Simulation summary

α-cristobalite SiO2(101) with 4.9 single silanols per nm², band of the bend of OH bonded to Si (the higher in wavenumber of 2 such; one mode per cell) at the reacting site after the step O-HfBr3* + H2O → O-HfBr2(OH)* + HBr (earlier: HfBr4 binds at O-H and loses Br as HBr), 1.6 nm² cell
functional: GGA-PBEsol
remark: not checked against measurements; the product may have lower forms
integrated IR absorption intensity per cell, polarised along the surface normal: 80 km/mol